Simulation summary

r2SCAN, of the electrons alone, at long wavelengths predicts that Ba2NbSbO6 (R3) has a birefringence of 0.138 and a refractive index of 2.158.
r2SCAN meta-GGA predicts that Ti3WN4 (Pm-3m) has a ΔEf of -1.44 eV/atom.